DFT results

Within r2SCAN+rVV10, KNaHgSe2 (P2/c, monoclinic) is found to have an occupation n_3p per K atom of 6.0, a K 3p-band center vs. VBM (occupied states) of -13.24 eV, an occupation n_5d per Hg atom of 9.9, a Hg 5d-band center vs. VBM (occupied states) of -6.75 eV, an occupation n_4p per Se atom of 5.1 and a Se 4p-band center vs. VBM (occupied states) of -1.18 eV.

Sc3CuGa5 (P-62m, hexagonal) was studied in DFT (r2SCAN), where its occupation n_4p per Ga atom equals 2.5 and its barycentre of the filled part of the Ga 4p band referenced to the Fermi energy equals -3.44 eV.

Hg2NiTeO6 (R-3, rhombohedral) was studied in r2SCAN+U, where its occupation n_5d per Hg atom equals 9.9, its Hg 5d-band center vs. VBM (occupied states) equals -4.84 eV, its occupation n_3d per Ni atom equals 8.2, its Ni 3d-band center vs. VBM (occupied states) equals -2.80 eV, its occupation n_5s per Te atom equals 0.7 and its Te 5s-band center vs. VBM (occupied states) equals -9.88 eV.

Within DFT (r2SCAN), La4AgGa12 (Im-3m) is found to have an occupation n_5d per La atom of 2.4, a barycentre of the filled part of the La 5d band referenced to the Fermi energy of -2.47 eV, an occupation n_4f per La atom of 0.2, a barycentre of the filled part of the La 4f band referenced to the Fermi energy of -1.41 eV, an occupation n_4d per Ag atom of 9.7 and a barycentre of the filled part of the Ag 4d band referenced to the Fermi energy of -5.11 eV.